Calculated properties

r2SCAN meta-GGA run on zirconium monocarbide (space group Fm-3m), point defect Ru_{Zr} finished: q_Bader(Ru) = 0.71 e, atomic magnetic moment of ruthenium = 0.8 μ_B, relaxation volume = -6.9 Å³, minimum Ru-C distance = 2.33 Å
PBEsol on r2SCAN+rVV10 geometries run on rutile TiO2 with 1 Mg for Ti and 1 interstitial Mg in 8 formula units, lowest arrangement found, stress-free, space group P1, the ideal rutile cell's axes a ≤ b (remark: not checked against measurements) finished: average Born effective charge of O along the a axis = -2.48 e, mean O BEC along b = -2.42 e, mean Born effective charge Z*_cc of O = -3.06 e
r2SCAN meta-GGA run on asymmetric CSL boundary of fcc Rh with an O interstitial, Σ75, 52.2°, (3 -4 0)/(2 -11 10), site ranked 1 of 164 by stability with a machine-learned interatomic potential (1 = most stable), 0.92 solute atoms/nm² finished: shortest O–Rh interatomic distance = 1.99 Å, O solute Bader net charge = -0.87 e, atomic volume of the O solute (Voronoi) = 11.7 Å³
transition-state theory on HSE06-D3(BJ)//r2SCAN+rVV10 run on α-cristobalite SiO2(101) with 4.9 single silanols per nm², reaction O-WF5* + NH3 → O-WF4(NH2)* + HF (co-reactant's ligand exchange; following O-H* + WF6 → O-WF5* + HF; the grafted W is bonded to one O of the surface), 1.63 nm² cell (remark: r2SCAN+rVV10 missed its lab check on barriers; a higher saddle may lie on the way; a lower path may exist; the products lie above the transition state) finished: log10 k (s⁻¹) for barrier crossing from the adsorbed state, 300 °C = 3.8, log10 k (s⁻¹) for barrier crossing from the adsorbed state, 400 °C = 5.1
rev-vdW-DF2 run on decomposition of adsorbed Al(N(CH3)2)2F to adsorbed Al(N(CH3)2)2 and adsorbed F on IrAl(110) terminated by both Al and Ir (remark: this method puts whole depositions too far uphill) finished: reaction energy at infinite separation of the adsorbed species = 0.83 eV
PBEsol on rescaled r2SCAN geometries run on added hydrogen atom in amorphous MoN, in one cell, at the highest saddle of the easiest endless path, with nearby atoms Mo 1.70, Mo 1.76, Mo 1.78, N 1.92 Å away, without zero-point energy (remark: not checked against measurements; for H in metallic glasses such barriers are mostly above the measured ones; a learned potential made the glass) finished: activation energy Q_p for permeation from gaseous H2 on a per-atom basis = 1.06 eV, diffusion activation energy = 1.45 eV
r2SCAN molecular dynamics run on silicon (space group Fd-3m), silicon recoil atom, primary knock-on atom with 4 bonds to Si, directed along [0.78 0.26 1], 25° from head-on with a bonded neighbor, aimed 0.9 Å wide of the Si atom 3.7 Å ahead, 144-atom system at 0 K finished: peak kinetic energy of the most energetic secondary recoil for a primary recoil of 18.8 eV = 7.8 eV, peak kinetic energy of the most energetic secondary recoil for a primary recoil of 20.6 eV = 8.4 eV
HISS run on monoclinic hafnia (space group P21/c), point defect P_{Hf}, total magnetization (μB): 0 for q = +1, 1 for q = 0, metastable minimum for q = 0 (remark: one charge is never the lowest (negative U); the host also self-traps holes; such values missed their lab check) finished: E_em for hole capture at q = 0 (vertical, if radiative) = 4.46 eV
RPBE//r2SCAN+rVV10 run on fluorinated wurtzite ZnO(10-10) with 11.9 F/nm², reaction Zn* + 2 F* + 2 iPrOH(g) → Zn vacancy + Zn(OiPr)2(g) + 2 HF(g) at a top Zn atom (originally bonded to 4 F and 1 O), surface unit cell of 1.34 nm² (remark: r2SCAN+rVV10 missed its lab check on which materials etch; the surface is metastable, as it has a lower form) finished: energy of the overall reaction per atom removed = 2.24 eV
ωB97X-D3(BJ) run on gaseous Al(OMe)2⁺, singlet, cation of: dimethoxoaluminium finished: center-to-ligand Al-O separation = 1.590 Å, oxygen–aluminum–oxygen angle = 180 deg
DFT (PBEsol) run on Sc-substituted wurtzite GaN (41.7% cation-site substitution), (0001) film, -2% biaxial strain, Ga28Sc20N48 SQS cell, homogeneous polarization switching via the h-BN-like structure (remark: not checked against measurements) finished: energy barrier for polarization reversal = 369.0 meV per formula unit, relative energy of the reversed state (initial state = 0, dopants not redistributed) = -1.3 meV per formula unit
DFT-LDA run on rutile-type TiO2–SnO2 superlattice with (001) interfaces, 5 and 1 cation planes in turn, stress-free, space group Cmcm, the ideal rutile cell's axes a ≤ b (remark: the same calculation in r2SCAN+rVV10 missed its lab check; the rutile cell can't hold a distortion that may lower it; undoped rutile TiO2 comes out much too soft) finished: soft-mode frequency (E ∥ a) = 52 cm-1, ω_soft (E ∥ b) = 52 cm-1, soft phonon frequency for polarization along c = 69 cm-1, ratio of the soft-mode dielectric strength to the ionic permittivity along a = 0.49, soft-mode fraction of the ionic dielectric constant along b = 0.49, c-axis soft-mode contribution normalized to the c-axis ionic dielectric constant = 0.12
HSE06 hybrid DFT run on β-silicon nitride, point defect N_{Si}, total spin moment of 0 μB in the +1 charge state and 1 μB in the 0 charge state (remark: the carrier changes its orbital on the way; such barriers missed their lab check, and real ones can be far lower) finished: classical activation energy for hole capture at charge 0, from the CC diagram = 0.01 eV
rev-vdW-DF2 run on CoH(PF3) adsorbed on Si-terminated CoSi2(111) (remark: this method missed its lab check) finished: formation energy taking Co(s), HF(g), PH3(g) and H2(g) as the reference states = -3.56 eV
r2SCAN+rVV10 run on O vacancy in the interface region of SiO2 on Si(001), model 2, 1.4 Å into the amorphous SiO2 from interface 1, total charge 0, reaction: Si-Si + H2O → Si-OH + H-Si (remark: one path at one site in one model; the reactants have a lower arrangement; not checked against measurements) finished: forward energy barrier = 1.35 eV, energy change of the reaction (products minus reactants) = -0.92 eV
RPBE ΔSCF on r2SCAN+rVV10 geometries run on bare TiN (100) substrate, C atom (in C2H6N; bonded to 3 H and N; one of 2 alike) of reacted Sn(NMe2)4 (split into C6H18N3Sn (on Ti) and C2H6N (on Ti)), surface concentration Γ = 0.86 nm⁻² (remark: not checked against measurements; other products may be lower) finished: work-function-corrected C 1s binding energy shift (adsorbate-free surface Φ added) from C bonded to 3 H and N in tetrakis(dimethylamido)tin(IV) vapour = -2.38 eV
r2SCAN meta-GGA run on alpha-aluminum oxide, point defect Cr_{Al}, total spin moment of 4 μB in the -1 charge state and 5 μB in the -2 charge state (remark: such values missed their lab check) finished: ΔE_rel at q = -1, initial geometry q = -2 = 1.83 eV, electron–phonon coupling strength (Huang–Rhys factor) in charge state -1, from the geometry of charge state -2 = 42, 1D effective phonon energy ħΩ, charge -1, -1/-2 CCD = 38 meV, 1D effective phonon energy ħΩ, charge -2, -1/-2 CCD = 29 meV, emission FWHM at 0 K for hole capture in charge state -2 = 0.65 eV
r2SCAN + Landauer transport run on W/Ti2ON/W sandwich with bcc (110) leads and ~10 Å of melt-quenched Ti2ON, ensemble mean of 3 small samples, stack listed upward from the bottom, close-packed rows parallel (remark: this method missed its lab check on sharp joins of pure metals; a learned potential made the glass; the film has reacted with the leads) finished: areal resistance = 6.17 fΩ m²
r2SCAN on r2SCAN+rVV10 geometries run on amorphous-phase MgSiO3, reaction Si-O + NH3 → Si-NH2 + H-O of one molecule with one Si-O bond, 3-bond average, typical sites (remark: barely checked against measurements; a learned potential made the glass; probably about 0.2 eV too low, to judge by coupled cluster on molecules; the search is unsure in glasses with a metal; at some sites the attacked bond doesn't fully break) finished: energy of the activated complex relative to the free gas and the bare glass = 2.86 eV
HSE06 ΔSCF run on HfO2/SiO2/Si0.75Ge0.25(001) (channel strained to Si), Si atom (bonded to 2 O at 1.62 to 1.63 Å, 1 Si at 2.33 Å and 1 Ge at 2.33 Å; 0.6 Å into the Si0.75Ge0.25 from the Si0.75Ge0.25/SiO2 interface at the channel's upper face) in a stack (remark: atoms' shifts narrowly missed their lab check; one small model of the interface; the alloy is an ordered stand-in; the frozen core made Si's shifts 12% too large in test molecules) finished: silicon 2p binding energy minus its average over the interior of the Si0.75Ge0.25 = 1.51 eV
r2SCAN meta-GGA run on amorphous In-Zn oxide (In:Zn = 1:1), O atom (bonded to 3 In and 1 Zn; 3.34 Å from the defect) at an O vacancy (charge +2; the missing O was bonded to 2 In and 2 Zn; nearest metals Zn at 2.3 Å, In at 2.5 Å, In at 2.7 Å, Zn at 3.1 Å and Zn at 3.2 Å) (remark: not checked against measurements; a learned potential made the glass; without the cell's charged background, about 0.2 eV higher per unit of positive charge; with the core hole its sign may differ) finished: initial-state chemical shift of the O 1s binding energy from its mean in the defect-free film = 0.20 eV, defect-induced initial-state shift in the O 1s binding energy of the same atom = 0.26 eV
PBE0-D3(BJ)//ωB97X-D3(BJ) run on gaseous IrO⁺, quintet, cation of: iridium monoxide (remark: the triplet is spin-contaminated, so the true gap may differ much) finished: E(triplet) − E(quintet) = 0.32 eV
HSE06 + transition-state theory with r2SCAN prefactors run on substitutional hydrogen on an oxygen site, H_O, in amorphous indium gallium zinc oxide (In:Ga:Zn = 2:3:1), average over sites (remark: a learned potential made the glass; not checked against measurements; in r2SCAN it would probably ionise first at some sites) finished: log10 k_hop(100 °C) in s⁻¹, minimum-E_a transfer of H from a metal cation to a lattice oxygen giving OH, charge state +1 = -3.2, log10 k_hop(250 °C) in s⁻¹, minimum-E_a transfer of H from a metal cation to a lattice oxygen giving OH, charge state +1 = 1.4, log10 k_hop(400 °C) in s⁻¹, minimum-E_a transfer of H from a metal cation to a lattice oxygen giving OH, charge state +1 = 4.1
ωB97X-D3(BJ) run on gaseous SiMe3(SMe), name: (methanethiolato)trimethylsilane finished: center-to-ligand Si-C separation = 1.866 Å, interatomic distance d(Si-S) = 2.138 Å, smallest C–Si–C bond angle = 109 deg, θ_max(C–Si–C) = 111 deg, smallest angle subtended at silicon by its carbon and sulfur neighbours = 105 deg, maximum C–Si–S valence angle = 110 deg
r2SCAN meta-GGA run on tetragonal P42/nmc phase of ZrO2 with Al (12.5% of cation sites) and Si (6.25% of cation sites), charge-balanced by vacancies on 3.12% of the O sublattice, zero stress, one Zr26Al4Si2O62 special quasirandom structure (SQS) (remark: the same calculation in r2SCAN+rVV10 missed its lab check) finished: mean static relative permittivity at constant strain = 39.5, smallest principal value of ε_r^S (static) = 20.3, middle eigenvalue of the static dielectric tensor at fixed strain = 35.8, highest principal component of the static clamped-strain permittivity = 62.4
TASK on r2SCAN geometries run on InP (F-43m) with 6.25% of the P atoms replaced by C (1.2×10²¹ cm⁻³), periodically repeated neutral impurity, at the pure host's r2SCAN+rVV10 lattice constants, SOC not included (remark: not checked against measurements) finished: root-mean-square matrix element for hole scattering by dopants, multiplied by the cell volume, at wavevector transfer 0.76 Å⁻¹ and 0.25 eV from the band edge = 18 eV Å³
RPBE on rescaled r2SCAN geometries run on rhodium silicide (space group P213), free-standing wire, 0.45 nm across and running along [111],, 10 atoms per unit cell, composition Rh5Si5 (remark: this method missed its lab check on elements' work functions; partly reconstructed from the ideal cut) finished: Φ = 4.35 eV
LC-ωPBE-D3(BJ)/SMD//B3LYP-D4 run on Si-N bond breaking by HF (aqueous, SiO_xN_y cluster model Si(OSiH3)2(NH2)-NHSiH3), associative alternative to the lowest reaction path identified, at 1 M etchant with 3 more explicit waters (remark: this method missed its lab check; ωB97M-V's Si-N barriers are far below those from measured etch rates) finished: free energy of activation ΔG_act (25 °C, max. rise from reactants or any prior minimum) = 64.5 kJ mol⁻¹
HSE06 hybrid DFT run on N_O with added H near the a-HfO2/a-InGaZn4O7 interface, 0.5 Å into the a-InGaZn4O7 from interface 1 (remark: one site in one model; the glass itself may hold the carrier; the passivant doesn't stay bonded at the defect; its depth differs with its charge; this method missed its lab check) finished: +3/+2 trap level above the valence band edge of amorphous InGaZn4O7 = 1.62 eV, +3/0 trap level above the valence band edge of amorphous InGaZn4O7 = 1.66 eV, +2/0 trap level above the valence band edge of amorphous InGaZn4O7 = 1.68 eV
r2SCAN meta-GGA run on H interstitial in amorphous In-Ga-O (In:Ga = 3:1), realization no. 8 of the 180-atom cell (remark: a learned potential made the glass; not checked against measurements; the RPA puts such levels lower in energy) finished: (+1/-1) CTL below the CBM (minimum-energy site for each charge, hydridic H only at -1) = -1.57 eV
rev-vdW-DF2 run on subsurface interstitial Cl under the Al-terminated RuAl(100) surface, 1.4 Cl atoms/nm², most stable site 2.15 to 4.3 Å deep finished: ν_min(Cl) (lowest of 3 modes, fixed host) = 371 cm-1, ν_mid(Cl) (middle of 3 modes, fixed host) = 371 cm-1, largest of the three chlorine vibration frequencies in the rigid-lattice approximation = 374 cm-1
DFT (PBEsol) run on monoclinic P21/c HfO2 with 6.25% Si substitution on the cation sublattice and 1.56% uncompensated vacancies on the O sublattice, zero stress, one Hf30Si2O63 special quasirandom structure (SQS) (remark: not checked against measurements) finished: relative energy (polar Pca2_1 phase = 0) = -59.8 meV per formula unit